PBEsol ΔSCF on r2SCAN geometries gives a Hf atom (bonded to 5 O at 2.02 to 2.13 Å and 1 N at 2.19 Å; 2.3 Å into the amorphous HfO2 from the electrode's outer plane) in a stack of amorphous HfO2 capacitor with TiN(001) electrodes (remark: atoms' shifts narrowly missed their lab check; one small model of the interface; the stack has a lower, rebuilt form; a final state screened by an electron from the metal, up to 1 eV under the poorly screened one; the oxide's binding energies are probably too high) a Hf 4f BE shift vs. HfF4(g) (solid from EF, gas from E_vac) of -9.04 eV.